First-principles data

When CdIn3AsSe4 in P3m1 is calculated with r2SCAN+rVV10, the density is 5.60 g/cm³, the energy above competing phases is 44 meV/atom, the cohesive energy is 3.16 eV/atom and the states at Fermi level is 0.02 per eV per atom.

When AlAs2LiSi in R3m is calculated with r2SCAN meta-GGA, the density is 3.37 g/cm³ and the cohesive energy is 3.54 eV/atom.

We ran r2SCAN meta-GGA on a (01-12)-oriented B5Cr2 surface in P-3m1 and found that its work function is 4.86 eV.

We ran r2SCAN+U on CrHfO6Sb in Pnc2 (remark: without scattering by spins) and found that its lattice thermal conductivity along a at 300 K by the Boltzmann equation in r2SCAN+U is 14.54 W/(m K), its lattice thermal conductivity along b at 300 K by the Boltzmann equation in r2SCAN+U is 12.76 W/(m K), its lattice thermal conductivity along c at 300 K by the Boltzmann equation in r2SCAN+U is 8.70 W/(m K), its lattice thermal conductivity in its best direction at 300 K by the Boltzmann equation in r2SCAN+U is 14.54 W/(m K) and its mean lattice thermal conductivity with one isotope of each element at 300 K by the Boltzmann equation in r2SCAN+U is 12.11 W/(m K).

When AlC4N14NaOSi6 in P1 is calculated with PBE0, the computed band gap is 6.17 eV.

When O3SZr2 in Pca2_1 is calculated with r2SCAN meta-GGA, the volume is 12.7 Å³ per atom.

When Co3Ge in Fm-3m is calculated with r2SCAN meta-GGA, the density is 9.18 g/cm³, the energy above competing phases is 37 meV/atom, the cohesive energy is 4.53 eV/atom and the states at Fermi level is 0.74 per eV per atom.

We ran r2SCAN meta-GGA on a (101)-oriented Ag4Li5Sb3 surface in I-4m2 and found that its surface energy is 0.49 J/m².

We ran r2SCAN meta-GGA on Ge3Nb12Sn in Fm-3 and found that its volume is 17.5 Å³ per atom.

We ran r2SCAN meta-GGA on OsRu3Si4 in R3 and found that its density is 9.58 g/cm³, its energy above competing phases is -2 meV/atom and its cohesive energy is 6.30 eV/atom.

We ran r2SCAN+rVV10 on Ag2Sn2Te3 in P21/c and found that its computed band gap is 0.00 eV.

When NNbZr in P4/mmm (spin-orbit: if heavy) is calculated with r2SCAN meta-GGA, the logarithmic mean energy of the phonons that couple in r2SCAN, with any correction for spin-orbit coupling is 20.0 meV, the London penetration depth without defects in r2SCAN, with any correction for spin-orbit coupling is 48 nm, the coherence length without defects in r2SCAN, with any correction for spin-orbit coupling is 94 nm, the spread of the superconducting gap over the Fermi surface in r2SCAN, with any correction for spin-orbit coupling is 45 % and the product of λ and the phonons' mean square energy in r2SCAN, with any correction for spin-orbit coupling is 484 meV².

When BCuP4Si2 in I-42m is calculated with HSE06+D3, the electronic permittivity is 10.44, the lowest optical vibration at Γ is 143 cm⁻¹ and the highest vibration at Γ, with the longitudinal shift is 744 cm⁻¹.

We ran r2SCAN+rVV10 on CsCl-type InPd and found that its volume is 17.2 Å³ per atom.

When cubic FeSbV is calculated with r2SCAN meta-GGA, the volume is 16.7 Å³ per atom.

When Mo2NiP3 in P63/mmc is calculated with r2SCAN meta-GGA, the formation energy is -0.65 eV per atom.

We ran Boltzmann equation in PET-MAD, on a structure that the potential relaxed and DFT didn't on Li6TaTe4I3 in R3 (temperature: 300) and found that its mean lattice thermal conductivity at 300 K by the Boltzmann equation in a learned potential is 1.20 W/(m K), its lattice thermal conductivity in its best direction at 300 K by the Boltzmann equation in a learned potential is 1.26 W/(m K), its lattice thermal conductivity in its worst direction at 300 K by the Boltzmann equation in a learned potential is 1.17 W/(m K), its ratio of the best direction's lattice thermal conductivity to the worst's at 300 K by the Boltzmann equation in a learned potential is 1.08, its mean lattice thermal conductivity with one isotope of each element at 300 K by the Boltzmann equation in a learned potential is 1.20 W/(m K) and its mean width of the phonons, as a share of their frequency, at 300 K by the Boltzmann equation in a learned potential is 3.73 %.

When Al2CuDyZn in I4mm is calculated with r2SCAN meta-GGA, the resistivity at 300 K of a square wire 8 nm wide in r2SCAN is 24.0 μΩ cm.

We ran DFT (PBEsol) on B5ThY in P2_1/c and found that its mean linear thermal expansion at 300 K in the full quasi-harmonic approximation by PBEsol is 5.7 10⁻⁶/K and its share of the positive part of the expansion at 300 K that modes with a negative Grüneisen parameter cancel, by PBEsol is 0.00 %.

We ran r2SCAN+rVV10 on BaF6Pb2 in P-62m and found that its density is 7.63 g/cm³, its energy above competing phases is 21 meV/atom and its cohesive energy is 4.62 eV/atom.

We ran r2SCAN+rVV10 on (C2H6)(CH4)(HCl)2(PBrF2) in P1 and found that its density is 1.62 g/cm³, its energy above competing phases is 43 meV/atom and its cohesive energy is 3.48 eV/atom.

When AgCs2GaIn2Te6 in C2/c (temperature: 300) is calculated with Boltzmann equation in r2SCAN, the mean lattice thermal conductivity at 300 K by the Boltzmann equation in r2SCAN is 0.34 W/(m K), the lattice thermal conductivity in its worst direction at 300 K by the Boltzmann equation in r2SCAN is 0.21 W/(m K), the ratio of the best direction's lattice thermal conductivity to the worst's at 300 K by the Boltzmann equation in r2SCAN is 1.86, the mean width of the phonons, as a share of their frequency, in r2SCAN at 300 K is 3.5 % and the share of the lattice thermal conductivity that is tunnelling between modes in r2SCAN at 300 K is 36 %.

We ran r2SCAN meta-GGA on Be2Ni4Si in I4/mmm and found that its shear modulus is 94 GPa and its Young's modulus is 244 GPa.

We ran r2SCAN meta-GGA on Al2O9Ti3 in C2/c and found that its formation energy is -3.29 eV per atom.

When GaAl3As4 in P-43m is calculated with HSE06 hybrid DFT, the computed least direct gap is 2.07 eV. In experiments on Ga0.25Al0.75As (alloy, F-43m), the smallest direct gap is 2.42 eV (300 K, Schottky barrier photoresponse).

When BeCo2Fe in Fm-3m is calculated with OFR2, the volume is 9.9 Å³ per atom.

We ran r2SCAN+rVV10 on BeCl6ErRb in P3 and found that its density is 2.98 g/cm³ and its energy above competing phases is 139 meV/atom.

We ran r2SCAN meta-GGA on KTlY2Hg2Te6 in Pmmn and found that its computed band gap is 1.36 eV.

When a (110)-oriented Cu3P6Si3Sn2 surface in I-43m is calculated with DFT (PBEsol), the surface energy is 0.96 J/m².

When BrIn5S5 in Pmn2_1 is calculated with DD-r2SCANH with spin-orbit coupling, the computed band gap is 1.88 eV.

We ran perturbation theory (r2SCAN) on Tl3GeTe3 in R-3 (temperature: 600, bands: hse06, carriers: holes, doping: 19) and found that its electronic permittivity, as AMSET was given it is 12.1.

When Br2ClI3NbTl in Cc is calculated with r2SCAN+rVV10, the net magnetic moment is 0.00 μB per atom.